First-principles data

When Ba2Al2O5 in P4/mmm (at 10 GPa) is calculated with rigid-ion Morse (force field), the atomic volume is 12 Å³ per atom.
We ran PBEsol on Cr11Si5 in Pm-3m (remark: doubtful) and found that its bulk modulus is 218 GPa.
When CdZnTe2 in R3m (-2% biaxial strain in the (0001) plane) is calculated with PBEsol, the atomic volume is 30 Å³ per atom.
We ran PET-OMat-S (machine-learned potential) on Ti2CrRh in P4/mmm and found that its ΔE_f is -0.5 eV/atom.
We ran PBEsol+D3(BJ) on C5H5ClIAs in P21/m (remark: doubtful) and found that its electron band mass is 2.06 m0.
When Cr3Ir in Pm-3n is calculated with mBEEF, the electronic density of states near the Fermi level (within about 0.2 eV) is 1.366 states/eV per atom.
We ran PBEsol on SrAgTeBr in P4/nmm (remark: doubtful) and found that its average high-frequency dielectric constant is 7.750 and its n_avg (long-wavelength limit, mean over directions) is 2.784.
We ran PET-OMat-S (machine-learned potential) on ZrSnPt2S8 in C2/m and found that its Voigt–Reuss–Hill shear modulus is 23.38 GPa, its Young's modulus (Voigt–Reuss–Hill average) is 58.40 GPa, its Poisson's ratio (Hill) is 0.249, its longitudinal sound velocity v_l (polycrystalline) is 3.627 km/s, its speed of sound (shear waves, polycrystal) is 2.097 km/s and its θ_D^el is 246.2 K.
We ran vdW-DF2 on C28H30O2S2 in P-1 (at 3 GPa) and found that its electron band mass is 1.18 m0.
We ran HSE06 on Ag5Al2 in P-1 and found that its calculated band gap E_g is 0.0 eV.
We ran r2SCAN on Ti2Tl3 in Fdd2 (applied [001]–[010] shear of +1.2%) and found that its electronic density of states near the Fermi level (within about 0.2 eV) is 0.647 states/eV per atom, its E(ε) − E(0) is 0.325 meV atom⁻¹ and its shear stress is 0.406 GPa.
When LaTlS2 in R-3m (with the lattice vectors of LaTlSe2) is calculated with PBEsol, the electron band mass is 0.92 m0.
We ran r2SCAN+D3(BJ) on TlGaSeTe in R3m (remark: doubtful: it includes the strain energy of another functional's geometry) and found that its ΔE_f is -0.3 eV/atom.
We ran PBEsol on Co2O3 (cobalt(III) oxide) in Ia-3 and found that its Voigt–Reuss–Hill shear modulus is 122.5 GPa, its Young's modulus (Voigt–Reuss–Hill average) is 317.6 GPa, its C11 is 407.2 GPa, its C12 is 186.2 GPa and its C44 is 131.2 GPa.
When ZrVSi in P-62m (with the lattice vectors of ZrTiSi) is calculated with HSE06, the magnetization M is 0.7 Bohr magnetons per atom.
We ran r2SCAN on TaNbMn2Ni4 in P4/mmm (+1% uniaxial strain along [001], other dimensions held) and found that its electronic density of states near the Fermi level (within about 0.2 eV) is 0.649 states/eV per atom, its spin polarization P close to the Fermi level is -53.39 %, its highest spin moment of any atom is 3.061 μB, its E(ε) − E(0) is 1.208 meV atom⁻¹ and its stress along the uniaxial loading direction (positive for tension) is 3.109 GPa.